Computed values

* W(110) (clean surface), reaction C6H6N* + H2 → aniline + H* at a full inhibitor layer of aniline (bound by aniline → C6H6N* + ½ H2; 2.0 per nm²), slab cell with a surface area of 1.48 nm²: r2SCAN+rVV10 (remark: this method missed its lab check on layers' densities and losses) ΔE, separated reactants → adsorbed products -1.12 eV, ΔE, separated reactants → separated products 2.09 eV, ΔE_rxn (separated reactants → separated products, surface annealed) 1.97 eV, gaseous product desorption energy 3.21 eV
* Ru(0001) (clean surface), reaction Hf(NMe2)4 → C8H23HfN4* + H* (by C-H scission; Hf(NMe2)4 = tetrakis(dimethylamido)hafnium) at a full inhibitor layer of 1,2,4-triazole (bound by triazole → C2H3N3*; 3.8 per nm²), less one molecule per cell,, slab cell with a surface area of 1.57 nm²: rev-vdW-DF2//r2SCAN+rVV10 (remark: not checked against measurements) ΔE, separated reactants → adsorbed products -1.18 eV
* Mo(110) with a terrace F coverage of 0.9 nm⁻², etch step *MoO2 + *F → MoO2F(g) (the Mo is an adatom, and takes F from the terrace), A = 1.12 nm² per surface cell: r2SCAN+rVV10 (remark: not checked against measurements; the open-shell product is less sure) reaction energy to the separated products 5.66 eV, energy change on desorption of the gaseous product 5.25 eV, desorption energy of the gas-phase product from its most stable adsorbed configuration found 5.70 eV
* decomposition of adsorbed BN(C(CH3)(NCH3))(CH3) to adsorbed Me-amd and an adsorbed boron atom on Rh(111), Me-amd: N,N'-dimethylacetamidinate: optB88-vdW//rev-vdW-DF2 (remark: not checked against measurements) reaction energy at infinite separation of the adsorbed species 1.01 eV
* reaction Ti(CH3CH(CH3)O)3(NH)* → Ti(CH3CH(CH3)O)2(NH)* + CH3CH(CH3)O* on N/Ti-terminated TiN(100): rev-vdW-DF2 (remark: this method puts whole depositions too far uphill) reaction energy at infinite separation of the adsorbed species 0.92 eV
* H-covered AlN(0001), reaction H(g) + H* → H2(g) (abstraction by a radical) at a surface Al atom, H on three top atoms in four, 1.00 nm² cell: rev-vdW-DF2//r2SCAN+rVV10 (remark: not checked against measurements) energy of reaction between isolated reactants and isolated products -1.08 eV, ΔE_rxn from the separated reactants to the adsorbed products, prior to desorption -1.42 eV, ΔE_des of the gaseous product 0.34 eV
* Cu(111) (clean surface), reaction C4H10N* + H2 → BuNH2 + H* at a full inhibitor layer of butylamine (bound by BuNH2 → C4H10N* + ½ H2; 6.1 per nm²), slab cell with a surface area of 1.48 nm²: r2SCAN+rVV10 (remark: this method missed its lab check on layers' densities and losses) ΔE, separated reactants → adsorbed products -0.73 eV, ΔE, separated reactants → separated products 0.27 eV, ΔE_rxn (separated reactants → separated products, surface annealed) 0.15 eV, gaseous product desorption energy 1.00 eV
* the reaction acac* → CH3C(O)CC(CH3)O* + H* on Ir(111), acac: acetylacetonate: r2SCAN+rVV10//rev-vdW-DF2 (remark: not checked against measurements) reaction energy at infinite separation of the adsorbed species -0.48 eV
* amorphous SiO2 with 4.1 OH/nm², reaction O-H* + O-HfBr3* → (O)2HfBr2* + HBr (later ligand exchange; following O-H* + HfBr4 → O-HfBr3* + HBr; the grafted Hf is bonded to one O and one OH of the surface), lateral cell area of 1.45 nm²: ωB97M-V//r2SCAN+rVV10 (remark: not checked against measurements; one patch of a glass that a learned potential made) reaction energy to the separated products 0.84 eV, reaction energy to separated products at the most favourable site found 0.77 eV, reaction energy ΔE before by-product desorption, products adsorbed 0.39 eV, ΔE_des of the gaseous product 0.45 eV
* silicon (100)-(2×1) with a single chlorine on each dimer atom, etch step (*Si)GeCl3 + Cl2(g) → *SiCl + GeCl4(g) (Cl2 breaking the last Ge-Si back bond; once the site has reacted with 2 Cl2; Ge in place of the reacting Si atom), A = 1.18 nm² per surface cell: rev-vdW-DF2//r2SCAN+rVV10 (remark: not checked against measurements; includes the strain of a crowded layer) E_rxn, isolated reactants to isolated products -3.41 eV
* amorphous WO3 with 4.1 OH/nm² (model of the native oxide on W), reaction O-H* + Hf(OiPr)4 → O-Hf(OiPr)3* + iPrOH (Hf(OiPr)4 = tetraisopropoxohafnium), slab cell with a surface area of 1.46 nm²: r2SCAN+rVV10 (remark: not checked against measurements; one patch of a glass that a learned potential made; other bonds change too) ΔE, separated reactants → adsorbed products -2.91 eV, ΔE, separated reactants → separated products -1.61 eV, gaseous product desorption energy 1.29 eV
* reaction Ti(CH3NCH2)(N(CH3)2)3* → Ti(N(CH3)2)3* + CH3NCH2* on Al-terminated Al3Ti(110): optB88-vdW//rev-vdW-DF2 (remark: this method puts whole depositions too far uphill) reaction energy at infinite separation of the adsorbed species -0.60 eV
* surface reaction AlH(CH3)2* + ScI3* ⟶ AlH(CH3)2I* + ScI2* on the Al/Sc-terminated Al3Sc(111) slab: r2SCAN+rVV10//rev-vdW-DF2 (remark: this method puts whole depositions too far uphill) reaction energy at infinite separation of the adsorbed species 1.01 eV
* non-crystalline Si3N4 with 4.3 surface NH2 and 4.3 surface NH per square nanometer, reaction N-H* + MoO2Cl2 → N-MoO2Cl* + HCl at a full inhibitor layer of HCOOH (bound by HCOOH + NH2* → CHO2* + NH3; 4.3 per nm²), slab cell with a surface area of 1.16 nm²: optB88-vdW//r2SCAN+rVV10 (remark: not checked against measurements; its edge-sharing tetrahedra may be unusually reactive; one patch of a glass that a learned potential made; the slab has a lower form) ΔE, separated reactants → adsorbed products -0.63 eV
* *CHCHCHCH → *CHCHCHC + *H on t-MoSi2(112) (tetragonal phase, Si-terminated): RPBE//rev-vdW-DF2 (remark: not checked against measurements) reaction energy at infinite separation of the adsorbed species -0.28 eV
* organosilicate glass (SiCOH) with CH3/Si = 1/3 (Si30C10O55H30 model), reaction Si-O + H2O → Si-OH + H-O of one molecule with one Si-O bond, lowest of all such bonds tested: r2SCAN+rVV10 (remark: this method missed its lab check on reaction energies; the glass is a bond-switching model) ΔrE relative to the infinitely separated molecule and glass, negative if exoergic -0.76 eV
* hydroxylated monoclinic-phase HfO2 (-111), OH site density 2.3 per nm² terminal plus 2.3 per nm² bridging, reaction O-H* + ZrCl4 → O-ZrCl3* + HCl (first ligand exchange), lateral cell area of 1.31 nm²: ωB97M-V//r2SCAN+rVV10 (remark: not checked against measurements) energy of reaction between isolated reactants and isolated products -1.97 eV, ΔE_rxn from the separated reactants to the adsorbed products, prior to desorption -2.62 eV, ΔE_des of the gaseous product 0.65 eV
* reaction SiH2Cl2* → SiHCl2* + H* on Ni/Si-terminated NiSi(111) precovered with 1.9 acac per nm², 1.54 nm² cell, acac: acetylacetonate: optB88-vdW//rev-vdW-DF2 (remark: not checked against measurements) reaction energy at infinite separation of the adsorbed species -1.14 eV
* amorphous MoO3 with 4.1 OH/nm² (model of the native oxide on Mo), reaction O-[C6H11]* + MoO2Cl2 → O-MoO2Cl* + [C6H11]Cl at a full inhibitor layer of 3-hexyne (bound by hexyne + H* → C6H11*; 2.7 per nm²), less one molecule per cell,, slab cell with a surface area of 1.46 nm²: r2SCAN+rVV10 (remark: not checked against measurements; one patch of a glass that a learned potential made) ΔE, separated reactants → adsorbed products -0.30 eV, ΔE, separated reactants → separated products 0.17 eV
* reaction Me-amd* → CH3NC(CH3)NCH2* + H* on Al/Co-terminated CoAl(110), Me-amd: N,N'-dimethylacetamidinate: rev-vdW-DF2 (remark: not checked against measurements) reaction energy at infinite separation of the adsorbed species -0.44 eV
* *SiClI3 → *SiClI2 + *I on CoSi2(111) (Si-terminated): rev-vdW-DF2 (remark: not checked against measurements) reaction energy at infinite separation of the adsorbed species -1.41 eV
* GaN(0001), with three F for every four top Ga atoms, etch step *GaF2 + *N + HF(g) + H2O(g) → *GaF2-F + *N-H + H2O(g) (HF splitting its H-F bond over GaF2 and N, with H2O as the proton's relay), A = 1.05 nm² per surface cell: r2SCAN+rVV10 (remark: not checked against measurements; other bonds change too; the polar slab has an unscreened field) E_rxn, isolated reactants to isolated products -0.97 eV
* Si0.5Ge0.5(001)-(2×1) at the Si in-plane lattice parameter (ε = −2.0%), otherwise clean, reaction BH2* → BH* + H* (decomposition of an adsorbed fragment; the group's H moves to a surface Si atom that is three or more bonds from its site, and its B atom bonds to a surface Si atom that is two bonds from its site) at the two atoms of one dimer (Si-BH2 and Si-H), lateral cell area of 2.36 nm²: rev-vdW-DF2//r2SCAN+rVV10 (remark: not checked against measurements; a state with two lone dangling bonds may have a lower, spin-polarized form; one random arrangement of the alloy; the surface rearranged as it relaxed) ΔrE 0.04 eV
* reaction (EtCp)* → cyclo[C(CHCH3)CHCHCHCH]* + H* on Al/Ni-terminated NiAl(110): rev-vdW-DF2 (remark: not checked against measurements) reaction energy at infinite separation of the adsorbed species 0.20 eV